First-principles data

Crystal; Symmetry; Case; Theory; Remark; b(⁹¹Zr) (axial hf coupling, A∥ = a + 2b) [MHz]
monoclinic zirconia; -; Ge incorporated on the Zr sublattice (Ge_Zr), charge +1, spin 1/2, about C1 symmetry, nucleus: Zr with 7 O at 2.03 to 2.22 Å, 2.21 Å from the atom with the most spin; r2SCAN on HSE06 geometries; "the isotropic part lacks core polarization; in a test radical the isotropic part was over 25% off the all-electron value"; -0.59
ordered Hf0.5Zr0.5O2; No. 7; La incorporated on the Zr sublattice (La_Zr), polar orthorhombic phase, Hf and Zr in alternate (001) planes, charge +1, spin 1, about C1 symmetry, nucleus: Zr with 7 O at 2.02 to 2.28 Å, 6.76 Å from the atom with the most spin; HSE; "a lower, rearranged state exists; the defect's images may have set the spin's place; the isotropic part lacks core polarization"; -0.41